First-principles data

Q: What does DD-PBE0 on HSE06 geometries give for S on O's site next to a vacancy of O in wurtzite ZnO (P63mc) (charge +1, spin 1/2, about Cs symmetry, nucleus: O with 4 Zn at 1.94 to 1.99 Å, 4.73 Å from the atom with the most spin, mean of 2 alike) (remark: this charge is never the stable one)?
A: The ¹⁷O A_iso is -15.1 MHz, the anisotropic ¹⁷O hyperfine coupling constant b (A∥ = a + 2b) is -3.63 MHz, the ¹⁷O NQCC is -0.84 MHz and the integrated spin magnetization in the atom's Voronoi volume is 0.023 electrons.

Q: What does HSE06 hybrid DFT give for the (Ca_Zr + Ti_Zr) complex in monoclinic zirconia (charge -1, spin 1/2, about C1 symmetry, nucleus: O with 1 Ti at 1.86 Å, 1 Zr at 2.14 Å and 1 Ca at 2.56 Å, 2.17 Å from the atom with the most spin) (remark: this charge is never the stable one)?
A: The integrated p spin density inside the atomic PAW sphere is 0.335 electrons.

Q: What does HSE06 (partly with r²SCAN force constants) + T-matrix and Boltzmann transport give for Gd on In's site in bixbyite In2O3 (Ia-3) (C2-symmetric In site, neutral, 1e20 defects/cm³, 300 K, relaxation-time approximation) (remark: the same calculation in r2SCAN missed its lab check)?
A: The frequency below which phonons carry 50% of the heat is 1.5 THz and the phonon mean free path at 50% cumulative thermal conductivity is 120 nm.

Q: What does optB88-vdW//rev-vdW-DF2 give for the reaction Al(CH3)(Cp)* → Al(Cp)* + CH3* on Al/Cu-terminated θ-CuAl2(101) (remark: the same calculation in rev-vdW-DF2 missed its lab check)?
A: The activation energy from the adsorbed reactant is 0.60 eV.